{"formula": "K2SI3Br3", "sg": "Fmm2, No. 42", "case": "(001) in-plane biaxial strain of +2.4%, no out-of-plane cell relaxation", "xc": "rMS-RPBEl", "calculated minimum direct band gap [eV]": 1.494}
{"formula": "Pb5Hf3Ti2O15", "sg": "R3m, No. 160", "case": "under an applied pressure of 5 GPa", "xc": "HSE06", "calculated minimum direct band gap [eV]": 3.830}
{"formula": "K2Li2TiSe4", "sg": "C222, No. 21", "xc": "B3PW91", "calculated minimum direct band gap [eV]": 3.180, "median energy of optical excitations [eV]": 6.975}
{"formula": "Ba2ScBiO2Te3", "sg": "Cm", "xc": "r²SCAN", "calculated minimum direct band gap [eV]": 2.197}
{"formula": "Sr2UMgO6", "sg": "Fm-3m, No. 225", "xc": "HSE06", "calculated minimum direct band gap [eV]": 4.187, "hole effective mass (harmonic mean over directions) [mₑ]": 2.881}
{"formula": "Ag2ZnCl4", "sg": "Aem2, No. 39", "xc": "TASK", "calculated minimum direct band gap [eV]": 3.310}
{"formula": "C14H18Ag2Cl4N2", "sg": "C2/m", "case": "-1.5% biaxial strain in the (001) plane", "xc": "HISS", "calculated minimum direct band gap [eV]": 1.851}
{"formula": "Pb3STeSe", "sg": "C2/m, No. 12", "case": "-1.2% equibiaxial strain in (100)", "xc": "MVS", "calculated minimum direct band gap [eV]": 0.763}
{"formula": "LuBrClI", "sg": "P-1, No. 2", "case": "keeping the LaBrClI lattice", "xc": "HSE06", "calculated minimum direct band gap [eV]": 3.674}
{"formula": "Ti2PtNiSi2", "sg": "R3m, No. 160", "xc": "HSE06", "calculated minimum direct band gap [eV]": 1.773}
{"formula": "Cs2PbHgCl6", "sg": "Fm-3m, No. 225", "case": "under uniaxial strain of -3.6% in the [111] direction, other dimensions fixed", "xc": "HSE06", "calculated minimum direct band gap [eV]": 3.161, "hole effective mass (harmonic mean over directions) [mₑ]": 0.449, "E_strained − E_unstrained [meV per atom]": 5.871, "σ (uniaxial, tension positive) [GPa]": -1.480}
{"formula": "C4H8N10O8", "sg": "P-1, No. 2", "case": "under an applied pressure of 1.5 GPa", "xc": "r²SCAN+D3(BJ)", "calculated minimum direct band gap [eV]": 2.886}
{"formula": "C10H2F4O2S", "sg": "P-1, No. 2", "case": "under an applied pressure of 4 GPa", "xc": "r²SCAN+D3(BJ)", "calculated minimum direct band gap [eV]": 3.404}
{"formula": "W3Se2Te4", "sg": "P-6m2", "case": "on the lattice of V3Se2Te4", "xc": "v2-sregTM", "remark": "doubtful: the gap is so narrow that the bands may be crossed or inverted", "calculated minimum direct band gap [eV]": 0.223}
{"formula": "C10H12O8", "sg": "P-1, No. 2", "case": "under an applied pressure of 4.5 GPa", "xc": "r²SCAN+D3(BJ)", "calculated minimum direct band gap [eV]": 3.213}
{"formula": "HfZrS3Se", "sg": "Pm, No. 6", "xc": "HSE06+D3(BJ)", "calculated minimum direct band gap [eV]": 1.430, "hole effective mass (harmonic mean over directions) [mₑ]": 0.559}
{"formula": "Ag6SbPSe6", "sg": "R3, No. 146", "case": "keeping the Ag6SbPS6 lattice", "xc": "MS2", "calculated minimum direct band gap [eV]": 0.863}
{"formula": "Be4ZnTe5", "sg": "I-4m2, No. 119", "xc": "HSE06", "calculated minimum direct band gap [eV]": 2.660, "hole effective mass (harmonic mean over directions) [mₑ]": 0.306, "median energy of optical excitations [eV]": 5.899}
{"formula": "Xe (xenon)", "sg": "Fm-3m, No. 225", "case": "under an applied pressure of 4 GPa", "xc": "DSH", "calculated minimum direct band gap [eV]": 9.330, "expt.": "Xe (solid, Fm-3m) at ambient pressure: band gap 9.3 eV (55 K)"}
{"formula": "HgI (dimercury diiodide)", "sg": "I4/mmm, No. 139", "case": "under an applied pressure of 0.5 GPa", "xc": "r²SCAN+D3(BJ)", "calculated minimum direct band gap [eV]": 2.113}
{"formula": "BaMoS4", "sg": "I41/a, No. 88", "xc": "LDA", "calculated minimum direct band gap [eV]": 1.123}
{"formula": "C20H16Br2", "sg": "P-1, No. 2", "xc": "DD-r²SCANH", "calculated minimum direct band gap [eV]": 5.723}
{"formula": "α-La2WO6", "case": "(001) in-plane biaxial strain of -2.25%, no out-of-plane cell relaxation", "xc": "HISS", "calculated minimum direct band gap [eV]": 5.147}
{"formula": "C6Br4O6Ru2", "sg": "C2/m, No. 12", "case": "applied [100]–[010] shear of +2.4%", "xc": "r²SCAN0+SOC", "calculated minimum direct band gap [eV]": 4.497}
{"formula": "InGa5Te3Se3", "sg": "Cm, No. 8", "case": "+0.5% equibiaxial strain in (001)", "xc": "M06-SX", "calculated minimum direct band gap [eV]": 1.800}
{"formula": "TiS2 (titanium disulphide)", "sg": "C2/m, No. 12", "xc": "PBEsol", "calculated minimum direct band gap [eV]": 0.273}
{"formula": "Ba2SnTe3", "sg": "C2/c, No. 15", "case": "(001) in-plane biaxial strain of +1.5%, no out-of-plane cell relaxation", "xc": "HSE06", "calculated minimum direct band gap [eV]": 2.408, "E_strained − E_unstrained [meV per atom]": 3.633, "mean in-plane stress (negative in compression) [GPa]": 0.978}
{"formula": "PbCd4Se5", "sg": "Imm2, No. 44", "case": "uniaxial [001] strain of -4.5%", "xc": "r²SCAN", "calculated minimum direct band gap [eV]": 1.797}
{"formula": "Rb2AgTlF6", "sg": "C2/m, No. 12", "case": "uniaxial [100] strain of -2%", "xc": "HSE06", "calculated minimum direct band gap [eV]": 2.667, "E_strained − E_unstrained [meV per atom]": 0.856, "σ (uniaxial, tension positive) [GPa]": -0.606}
{"formula": "Sr2Sc2O5", "sg": "P4/mmm, No. 123", "xc": "vdW-DF2", "calculated minimum direct band gap [eV]": 2.011}
{"formula": "Sr2AlTaO6 (strontium aluminum tantalate)", "sg": "P4/mmm, No. 123", "case": "initial structure: P4/mmm, variant 2", "xc": "HSE06", "calculated minimum direct band gap [eV]": 3.095, "total energy with respect to the P4/mmm structure (form 1) [meV per atom]": 5.84}
{"formula": "Sr2NiPtO6", "sg": "P-3m1, No. 164", "case": "keeping the Ba2NiPtO6 lattice", "xc": "mBEEF", "calculated minimum direct band gap [eV]": 1.415}